Calculations on the gas-phase dissociative ionization e⁻ + ZnCl(StBu) → Zn(StBu)⁺ + Cl + 2 e⁻ with ωB97M-V//ωB97X-D3(BJ) (remark: not checked against measurements) yield a thermochemical threshold energy at 0 K of 12.02 eV.
With r2SCAN-D4//ωB97X-D3(BJ), we obtain for the gas-phase dissociative electron attachment e⁻ + ZnMe(NCO) → Zn(NCO)⁻ + CH3 (remark: not checked against measurements) a thermochemical threshold energy at 0 K of 0.98 eV.
Calculations on the gas-phase ion-pair formation e⁻ + MoO(OMe)2 → MoO(OMe)⁻ + OCH3⁺ (rearranged) + e⁻ with ωB97M-V//ωB97X-D3(BJ) (remark: not checked against measurements; a ground state's spin is unsure) yield a thermochemical threshold energy at 0 K of 10.01 eV.
With CCSD(T)//ωB97X-D3(BJ), we obtain for the gas-phase electron-impact dissociative ionization SiF(NH2)2 + e⁻ → F⁺ + Si(NH2)2 + 2e⁻ (remark: not checked against measurements) a thermochemical threshold energy at 0 K of 21.86 eV.
Calculations on I⁻ formation from gaseous TiI3 by electron-induced ion-pair dissociation, leaving TiI2⁺ with r2SCAN-D4//ωB97X-D3(BJ) (remark: not checked against measurements) yield a thermochemical threshold energy at 0 K of 7.74 eV.
With PBE0-D3(BJ)//ωB97X-D3(BJ), we obtain for the Co(CO)4 + H⁻ channel of DEA to gaseous CoH(CO)4 (remark: not checked against measurements; the double hybrid and the other functionals disagree) a thermochemical threshold energy at 0 K of 1.85 eV.
Calculations on dissociative electron capture by In(OH) in the gas phase to form In⁻ and OH with r2SCAN-D4//ωB97X-D3(BJ) (remark: not checked against measurements; an atom's spin-orbit lowering may be too small) yield a thermochemical threshold energy at 0 K of 3.51 eV.
With CCSD(T)//ωB97X-D3(BJ), we obtain for the gas-phase dissociative electron attachment e⁻ + CH2ClBr → CH2Cl⁻ + Br (remark: not checked against measurements) a thermochemical threshold energy at 0 K of 2.03 eV.
Calculations on the gas-phase dissociative electron attachment e⁻ + BH2(OiPr) → BH2 + OiPr⁻ with ωB97M-V//ωB97X-D3(BJ) (remark: not checked against measurements) yield a thermochemical threshold energy at 0 K of 4.37 eV.
Calculations on the gas-phase dissociative ionization e⁻ + AlH2(NHMe) → AlH(NHMe)⁺ + H + 2 e⁻ with r2SCAN-D4//ωB97X-D3(BJ) (remark: not checked against measurements) yield a thermochemical threshold energy at 0 K of 10.38 eV.
Calculations on the gas-phase DEA reaction InCl2(OH) + e⁻ → InCl(OH)⁻ + Cl with CCSD(T)//ωB97X-D3(BJ) (remark: not checked against measurements) yield a thermochemical threshold energy at 0 K of 0.73 eV.
With PBE0-D3(BJ)//ωB97X-D3(BJ), we obtain for electron-impact ion-pair formation of Ga⁺ and F⁻ from gas-phase GaF (remark: not checked against measurements) a thermochemical threshold energy at 0 K of 8.65 eV.
With B2GP-PLYP-D3(BJ)//ωB97X-D3(BJ), we obtain for the gas-phase electron-impact dissociative ionization Sb(SH) + e⁻ → SH⁺ + Sb + 2e⁻ (remark: not checked against measurements) a thermochemical threshold energy at 0 K of 12.63 eV.
Calculations on the SSCl + Cl⁻ channel of DEA to gaseous S2Cl2 (parent molecule: disulfur dichloride) with r2SCAN-D4//ωB97X-D3(BJ) (remark: not checked against measurements) yield a thermochemical threshold energy at 0 K of -1.44 eV.
With ωB97M-V//ωB97X-D3(BJ), we obtain for the polar dissociation of an isolated Sb(SiH3)3 molecule to Sb(SiH3)2⁻ and SiH3⁺ by electron impact (remark: not checked against measurements) a thermochemical threshold energy at 0 K of 8.49 eV.
With PBE0-D3(BJ)//ωB97X-D3(BJ), we obtain for the gas-phase dissociative ionization e⁻ + dmap → CH2NMe2 + MeCHO⁺ + 2 e⁻ (parent molecule: 1-dimethylamino-2-propoxyl radical) (remark: not checked against measurements) a thermochemical threshold energy at 0 K of 10.09 eV.
With PBE0-D3(BJ)//ωB97X-D3(BJ), we obtain for the gas-phase dissociative electron attachment e⁻ + Si(NMe2)(OMe) → Si(NMe2) + OCH3⁻ (remark: not checked against measurements) a thermochemical threshold energy at 0 K of 2.95 eV.
With CCSD(T)//ωB97X-D3(BJ), we obtain for the gas-phase dissociative electron attachment e⁻ + SiHMe(OEt)2 → SiMe(OEt)2⁻ + H (remark: not checked against measurements) a thermochemical threshold energy at 0 K of 2.86 eV.
Calculations on the gas-phase dissociative ionization e⁻ + Se(OEt)2 → Se(OEt) + OEt⁺ (rearranged) + 2 e⁻ with B2GP-PLYP-D3(BJ)//ωB97X-D3(BJ) (remark: not checked against measurements) yield a thermochemical threshold energy at 0 K of 8.68 eV.
Calculations on the gas-phase dissociative ionization e⁻ + SiMe2(tBu) → SiMe(tBu)⁺ + CH3 + 2 e⁻ with B2GP-PLYP-D3(BJ)//ωB97X-D3(BJ) (remark: not checked against measurements) yield a thermochemical threshold energy at 0 K of 10.06 eV.
With ωB97M-V//ωB97X-D3(BJ), we obtain for the gas-phase ion-pair formation e⁻ + NMe → N⁺ + CH3⁻ + e⁻ (remark: not checked against measurements) a thermochemical threshold energy at 0 K of 17.71 eV.
With r2SCAN-D4//ωB97X-D3(BJ), we obtain for the gas-phase dissociative ionization e⁻ + IrHCl3 → IrCl3 + H⁺ + 2 e⁻ (remark: not checked against measurements) a thermochemical threshold energy at 0 K of 16.27 eV.
Calculations on the CClI + F⁻ channel of DEA to gaseous CFClI with B2GP-PLYP-D3(BJ)//ωB97X-D3(BJ) (remark: not checked against measurements) yield a thermochemical threshold energy at 0 K of 0.92 eV.
With PBE0-D3(BJ)//ωB97X-D3(BJ), we obtain for the gas-phase ion-pair formation e⁻ + WOF4 → WF4⁺ + O⁻ + e⁻ (remark: not checked against measurements) a thermochemical threshold energy at 0 K of 14.55 eV.